Sb2S3, free-standing 2D crystal
functional: PBE
electron affinity: 4.2 eV

ordered In0.5Ga0.5S0.25Se0.75, free-standing 2D crystal, both in-plane lattice constants changed by +4.8%
functional: r²SCAN
remark: doubtful
electron affinity: 4.9 eV

InSbTe3, free-standing 2D crystal, cell parameters taken from BiSbTe3
functional: PBEsol
remark: doubtful
electron affinity: 4.6 eV

aluminum nitride (AlN), free-standing 2D crystal
functional: r²SCAN
electron affinity: 2.1 eV

In2SbI, free-standing 2D crystal
functional: vdW-DF-C09
remark: doubtful
electron affinity: 2.4 eV

MoSSe, free-standing 2D crystal, both in-plane lattice constants changed by +2%
functional: PBEsol
electron affinity: 4.3 eV

bismuth indium sulfide (BiInS3), free-standing 2D crystal
functional: LDA
electron affinity: 5.1 eV

ordered GeS0.5Se0.5, free-standing 2D crystal, both in-plane lattice constants changed by -1%
functional: PBEsol
electron affinity: 3.4 eV

WSe2, sheet
functional: revPBE
electron affinity: 3.5 eV

GeSe, sheet, -3% biaxial strain in its plane
functional: PBE
electron affinity: 3.4 eV

ordered PtS0.5Se1.5, free-standing 2D crystal, both in-plane lattice constants changed by +2%
functional: PBEsol
remark: doubtful
electron affinity: 4.4 eV

ordered SnS1.5Se0.5, free-standing 2D crystal
functional: PBE
remark: doubtful
electron affinity: 5.4 eV